DFT results

Q: What does vdW-DF-cx give for rhombohedral Be3ZnS2Te2(11-20) surface (space group R3m) (5.8 Å thin film)?
A: The calculated lowest direct band-gap energy E_dir is 1.444 eV.